compound	symmetry	case	theory	remark	result	experiment
ZrTe (zirconium monotelluride)	P-6m2	P-on-Te substitution (P_{Te}), 1 in 18	r²SCAN	-	density of states within about 0.4 eV of the Fermi energy 0.292 states/eV per atom	-
Pb4 S3 Se1	P2/m	neutral Se vacancy (V_{Se}), 32-atom cell	HSE	-	calculated HOMO-LUMO energy gap ΔE_HL 0.104 eV	-
Hf2 S8 Sn1 Zr1	Pm	-	HSE06+D3(BJ)	-	calculated band gap E_g 1.36 eV	-
C2 Sb1 Sn1 Zr4	P-6m2	neutral H in an interstitial position (H_{i}), 32-atom cell	r²SCAN+SOC	-	density of states within about 0.4 eV of the Fermi energy 0.401 states/eV per atom	-
Ga1 Pt2 Sb1 Zr2	I-42d	-	TASK	-	direction-averaged hole mass m_h (harmonic mean) 0.447 m_e	-
La1 Mg1 Rh4	F-43m	neutral Rh-on-La antisite (Rh_{La}), 24-atom cell, from the pure elements	LAK	doubtful: it includes the strain energy of another functional's geometry	ΔE_f 1.80 eV	-
Cu3Au-type Ni3Sn	-	Ru-on-Sn substitution (Ru_{Sn}), 1 in 8	HSE	-	density of states within about 0.4 eV of the Fermi energy 0.230 states/eV per atom; spin polarization near the Fermi level 19.75 %; net spin magnetisation per cell 12.4 μB; largest local magnetic moment (spin contribution) 2.240 μB	-
Ba2PdAu3Zn4	P-4m2	-	r²SCAN	-	density of states within about 0.4 eV of the Fermi energy 0.442 states/eV per atom	-
Ca3 Rh1 Sn3	C2/m	-	HSE	-	calculated band gap E_g 0.00 eV	-
Ga1 In1 S1 Se1	P2/m	-	EV93	-	conduction-band effective mass 0.35 m_e	-
Sb1 Sc2 Se1	P-6m2	-	TASK	-	density of states within about 0.4 eV of the Fermi energy 0.416 states/eV per atom	-
delta-WN	P-6m2	Mg substituting for W, 1 in 18	SCAN	-	density of states within about 0.4 eV of the Fermi energy 0.448 states/eV per atom	-
Pd2 Sb1 Ti1	P4/mmm	As-on-Sb substitution (As_{Sb}), 1 in 8	HSE	-	substitutional energy 0.04 eV	-
C5 Nb3 V1 W1	R3m	neutral C vacancy (Vac_{C}) (site 5 of 5), 40-atom cell	r²SCAN	-	average nearest-neighbor outward relaxation at the defect site 0.021 Å; largest displacement of a host atom 0.141 Å	-
YSc2RhAl3Si2	Amm2	-	r²SCAN	-	lattice parameter along the a axis 4.125 Å; lattice constant b 11.66 Å; unit-cell parameter c 6.637 Å	-
CoC4N2H8O4	C2/m	-	SOGGA	-	magnetic moment 0.16 μ_B/atom	-
Pt1 S1 Sn1(1 0 0) surface	Pca21	9.2 Å film	HSE	doubtful: the k-points may have missed a band edge, or a crossing of bands	calculated band gap E_g 0.54 eV	-
Ni1 Rh4 Zn1	C2/m	-	PET-OMat-S (machine-learned potential)	-	formation energy from the elements -0.07 eV atom⁻¹	-
Au4InSnSb2	Fmmm	-	r²SCAN	-	density of states within about 0.4 eV of the Fermi energy 0.413 states/eV per atom	-
NaNiO2 (sodium nickelate)	P21/c	-	PBEsol+U+SOC	-	magnetic moment 0.25 μ_B/atom	-
Nb1 Ti1	I4/mmm	neutral Nb-on-Ti antisite (Nb_{Ti}) (next to 6 Nb and 8 Ti), 32-atom cell, Ti-rich	GGA-PBEsol	-	ΔE_f -0.15 eV	-
Au2 Ba2 Ge3 Mg2 Si1	C2	-	MS2	doubtful: it includes the strain energy of another functional's geometry	formation energy from the elements -0.53 eV atom⁻¹	-
IrCo	P-3m1	(10-11) surface, 6.6 Å film	HSE	doubtful: it includes the strain energy of another functional's geometry	specific surface energy 2.62 J/m^2	-
ilmenite cadmium metastannate	R-3	-	HSE	-	calculated largest E_g near the Fermi energy 2.792 eV; calculated HOMO-LUMO energy gap ΔE_HL 2.792 eV	band gap 3.07 eV (ilmenite)
Mo2 Re1 S6 Se4 W2	Cm	-	vdW-DF3-opt1	doubtful: it includes the strain energy of another functional's geometry	ΔH_mix relative to W2Mo3S6Se4 (Cm) and W2Re3S6Se4 (Cm) 21.48 meV/atom	-
Co5 Mn4 Ni1	P4/mmm	-	r²SCAN	-	calculated band gap E_g 0.00 eV	-
C2 Ge1 In1 Mo4	P-6m2	N-on-C substitution (N_{C}), 1 in 8	HSE	-	substitutional energy 0.31 eV	-
Au1 In1 Ni4	F-43m	Sn-on-Au substitution (Sn_{Au}), 1 in 4	HSE	not the ground state; doubtful	density of states within about 0.4 eV of the Fermi energy 0.627 states/eV per atom	-
Ge1 Si7	P-4m2	neutral Ge self-interstitial (Ge_{i}), 64-atom cell, Ge-rich	DFT-LDA	doubtful: it includes the strain energy of another functional's geometry	ΔE_f 3.44 eV	-
TaRhCu2	I-4m2	neutral Ta vacancy, 36-atom cell	HSE	-	density of states within about 0.4 eV of the Fermi energy 0.261 states/eV per atom	-
Ru1 Ta1 Zr1	I4mm	-	GGA-PBEsol	-	formation energy from the elements -0.36 eV atom⁻¹	-
Bi1 Cu3 Sn2(10-10) surface	P63/mmc	10.9 Å film	HISS	-	calculated band gap E_g 0.00 eV	-